Calculations on BaZnOSe (Cmcm) with HSE yield a calculated band-gap energy of 2.96 eV.